Crystal  Case  Method  Remark  Result
surface obtained by adding 13.5 F atoms per nm² to pristine Si(100) with tilted dimers in p(2×2) order  one impact of a neutral 15 eV Ar atom, incident along the normal, aimed at a point 0.1 Å from the middle of the widest gap between the top atoms, on a line that passes 1.44 Å from F 0.5 Å below the top and 0.89 Å from Si 3.5 Å below the top, slab at 0 K, depths below the host's highest atom, negative above it  r2SCAN molecular dynamics  one trajectory, not a mean  nearest-neighbor distance d_NN of the projectile at 51.2 fs 2.58 angstrom; nearest-neighbor distance d_NN of the projectile at 62.1 fs 2.20 angstrom; nearest-neighbor distance d_NN of the projectile at 67.8 fs 2.07 angstrom; nearest-neighbor distance d_NN of the projectile at 94.8 fs 2.53 angstrom; nearest-neighbor distance d_NN of the projectile at 184.8 fs 2.39 angstrom; nearest-neighbor distance d_NN of the projectile at 247.8 fs 3.04 angstrom
a-InGaZnO4 at a low density of 5.53 g/cm³  nearest metal to an H on metal at interstitial H (charge -1)  LAK ΔSCF on r2SCAN geometries  not checked against measurements; a learned potential made the glass; most sites include a lasting rearrangement of the glass; most sites probably have a lower form  Ga 2p XPS BE shift variability between sites where the probed atom is Ga (1 SD, n = 8) 0.21 eV
gas-phase ion-pair formation e⁻ + nacnac → CH3NC(CH3)CHC(CH3)N⁺ (rearranged) + CH3⁻ + e⁻  parent molecule: the neutral radical of the N,N'-dimethyl-2,4-pentanediiminato ligand  CCSD(T)//ωB97X-D3(BJ)  not checked against measurements  thermodynamic threshold energy at 0 K 8.44 eV
α-cristobalite SiO2(101) with 4.9 single silanols per nm²  band of the bend of OH bonded to Si (mixed with the Si-O stretch of OH bonded to Si; motion of the slab's own bonds; the higher in wavenumber of 2 such; 4 modes per cell) at the reacting site before the step O-SiMe3* + BCl3 → O-BCl2* + SiMe3Cl (earlier: SiMe3(NMe2) binds at O-H and loses NMe2 as HNMe2), 1.6 nm² cell  rev-vdW-DF2  not checked against measurements  surface-normal component of the infrared intensity per cell 31 km/mol
a-Ga-Zn-O (cation ratio Ga:Zn = 5:1)  O atom (bonded to 3 Ga at 1.86 to 2.06 Å), defect-free, quenched sample 4  DFT-r2SCAN  such values missed their lab check; a learned potential made the glass  ¹⁷O quadrupole coupling constant (C_Q) 5.09 MHz; quadrupole asymmetry parameter η 0.64
CH3CH2NH2 adsorbed on the Co/Si termination of CoSi2(110)  -  r2SCAN+rVV10//rev-vdW-DF2  the same calculation in rev-vdW-DF2 missed its lab check  E_ad (negative = bound) -1.39 eV; formation energy E_f with respect to gaseous CH4, NH3 and H2 0.38 eV
breaking of the W-O bond in a cluster model of WO3, WO2(OH)-OWO2OH, on reaction with HF in the aqueous phase  3 further explicit waters, etchant at 1 mol/L, a path on which the metal first binds the new group  ωB97M-V/SMD//B3LYP-D4  this method missed its lab check; the change with temperature is unreliable; the metal has fewer neighbors than in many solids, so may react far more easily than its film; the metal may hold too few waters; ωB97M-V's barriers on metals are below measured ones; forms with a further bridge, which can be much lower, were left out  largest free energy barrier at 80 °C measured from the reactants or any preceding minimum 57.5 kJ/mol; base-10 logarithm of the per-bond Eyring rate in s⁻¹ at 80 °C and an etchant concentration of 1 mol L⁻¹ 4.4
gaseous FeCp(CO)2  name: dicarbonyl(cyclopentadienyl)iron  binary-encounter-Bethe (BEB) theory on G0W0 levels//ωB97X-D3(BJ)  not checked against measurements  total electron-impact ionization cross section Q_ion(50 eV) 19.5 Å²; total electron-impact ionization cross section Q_ion(70 eV) 21.3 Å²; total electron-impact ionization cross section Q_ion(100 eV) 21.5 Å²; total electron-impact ionization cross section Q_ion(200 eV) 18.2 Å²; total electron-impact ionization cross section Q_ion(500 eV) 11.3 Å²; total electron-impact ionization cross section Q_ion(1000 eV) 7.03 Å²